DFT results

zincblende GeSi, substitutional Ga impurity at the Si site paired with a Si monovacancy, ordered compound, not a random alloy, M_tot(q = -2) = 1 μB, M_tot(q = -3) = 0 μB by r2SCAN (remark: the same atoms are lower as another defect; the pair isn't bound at some charges; one charge would lose its carrier to a band; such values missed their lab check) => relaxation energy (charge -2, from the geometry of charge -3) 0.10 eV, Huang Rhys factor (charge -2, from the geometry of charge -3) 7.5, effective phonon energy (charge -2, along the -2/-3 configuration coordinate) 14 meV, relaxation energy (charge -3, from the geometry of charge -2) 0.11 eV, Huang Rhys factor (charge -3, from the geometry of charge -2) 8.0, effective phonon energy (charge -3, along the -2/-3 configuration coordinate) 14 meV
α-aluminum oxide, substitutional Os impurity at the Al site, spin-polarized, total moment 1 μB at charge state -2 and 0 μB at charge state -3 by r2SCAN (remark: one charge is never the lowest (negative U); from an extrapolated curve; such values missed their lab check) => relaxation energy (charge -3, from the geometry of charge -2) 2.87 eV
silicon (Si), Ge interstitial defect, net magnetization 1 μB (q = +1), 0 μB (q = 0), metastable geometry for q = 0 by HSE06 (remark: one charge is never the lowest (negative U); from an extrapolated curve; such values missed their lab check) => relaxation energy (charge 0, from the geometry of charge +1) 0.19 eV, Huang Rhys factor (charge 0, from the geometry of charge +1) 21
gallium nitride (GaN), substitutional Nb impurity at the Ga site, spin-polarized, total moment 1 μB at charge state +1 and 2 μB at charge state 0 by r2SCAN (remark: one charge would lose its carrier to a band; from an extrapolated curve; such values missed their lab check) => relaxation energy (charge 0, from the geometry of charge +1) 0.50 eV, Huang Rhys factor (charge 0, from the geometry of charge +1) 9.4
alpha-quartz silica, substitutional P impurity at the Si site, spin-polarized, total moment 0 μB at charge state +1 and 1 μB at charge state 0 by HISS (remark: one charge is never the lowest (negative U); from an extrapolated curve; such values missed their lab check) => relaxation energy (charge 0, from the geometry of charge +1) 4.65 eV, Huang Rhys factor (charge 0, from the geometry of charge +1) 100
monoclinic hafnia in P2_1/c, substitutional P impurity at the O site, on O bonded to 4 Hf at 2.20 Å on average, magnetization 0 μB per cell at charge +5 and 1 μB per cell at charge +4, not the lowest-energy form at charge +5 by HISS (remark: it has rearranged away from the named sites; one charge is never the lowest (negative U); an unsure charge correction; such values missed their lab check) => relaxation energy (charge +5, from the geometry of charge +4) 2.38 eV, relaxation energy (charge +4, from the geometry of charge +5) 2.54 eV
zinc-blende GaAs in F-43m, vacancy of Ga, net spin 3 μB at charge 0 and 2 μB at charge -1 by r2SCAN (remark: the spin is unsure; from an extrapolated curve; such values missed their lab check) => relaxation energy (charge 0, from the geometry of charge -1) 0.18 eV, Huang Rhys factor (charge 0, from the geometry of charge -1) 16
beta-gallium(III) oxide in C2/m, substitutional Te impurity at the O site, on O bonded to 3 Ga at 1.91 Å on average, magnetization 0 μB per cell at charge +6 and 1 μB per cell at charge +5, not the lowest-energy form at charge +6 by HSE06 (remark: it has rearranged away from the named sites; the same atoms are lower as another defect; one charge is never the lowest (negative U); an unsure charge correction; such values missed their lab check) => relaxation energy (charge +6, from the geometry of charge +5) 1.86 eV, Huang Rhys factor (charge +6, from the geometry of charge +5) 41, effective phonon energy (charge +6, along the +6/+5 configuration coordinate) 42 meV, relaxation energy (charge +5, from the geometry of charge +6) 1.64 eV, Huang Rhys factor (charge +5, from the geometry of charge +6) 48, effective phonon energy (charge +5, along the +6/+5 configuration coordinate) 30 meV
4H-silicon carbide, C monovacancy paired with a Si monovacancy, C(k) and Si(k) sites, spin moment 1 μB in the -1 charge state and 0 μB in the -2 charge state, with the -2 state in a metastable geometry by HISS (remark: such values missed their lab check) => relaxation energy (charge -1, from the geometry of charge -2) 0.43 eV, Huang Rhys factor (charge -1, from the geometry of charge -2) 5.9, effective phonon energy (charge -1, along the -1/-2 configuration coordinate) 66 meV, relaxation energy (charge -2, from the geometry of charge -1) 0.44 eV, Huang Rhys factor (charge -2, from the geometry of charge -1) 5.9, effective phonon energy (charge -2, along the -1/-2 configuration coordinate) 69 meV
bixbyite indium(III) oxide in Ia-3, substitutional Bi impurity at the In site, on In bonded to 6 O at 2.19 Å on average, magnetization 1 μB per cell at charge +1 and 0 μB per cell at charge 0 by HSE06 (remark: such values missed their lab check) => relaxation energy (charge +1, from the geometry of charge 0) 0.76 eV, Huang Rhys factor (charge +1, from the geometry of charge 0) 14, effective phonon energy (charge +1, along the +1/0 configuration coordinate) 48 meV, relaxation energy (charge 0, from the geometry of charge +1) 0.73 eV, Huang Rhys factor (charge 0, from the geometry of charge +1) 14, effective phonon energy (charge 0, along the +1/0 configuration coordinate) 48 meV
hexagonal lanthana in P-3m1, substitutional Mn impurity at the La site, spin-polarized, total moment 2 μB at charge state +2 and 3 μB at charge state +1 by r2SCAN (remark: one charge is never the lowest (negative U); such values missed their lab check) => relaxation energy (charge +2, from the geometry of charge +1) 1.21 eV, Huang Rhys factor (charge +2, from the geometry of charge +1) 34, effective phonon energy (charge +2, along the +2/+1 configuration coordinate) 31 meV, relaxation energy (charge +1, from the geometry of charge +2) 1.38 eV, Huang Rhys factor (charge +1, from the geometry of charge +2) 39, effective phonon energy (charge +1, along the +2/+1 configuration coordinate) 31 meV
β-silicon nitride in P6_3/m, substitutional P impurity at the Si site paired with a H interstitial defect, spin-polarized, total moment 1 μB at charge state -1 and 0 μB at charge state -2 by HSE06 (remark: it has rearranged away from the named sites; one charge is never the lowest (negative U); such values missed their lab check) => relaxation energy (charge -1, from the geometry of charge -2) 1.29 eV, Huang Rhys factor (charge -1, from the geometry of charge -2) 26, effective phonon energy (charge -1, along the -1/-2 configuration coordinate) 45 meV, relaxation energy (charge -2, from the geometry of charge -1) 1.22 eV, Huang Rhys factor (charge -2, from the geometry of charge -1) 21, effective phonon energy (charge -2, along the -1/-2 configuration coordinate) 52 meV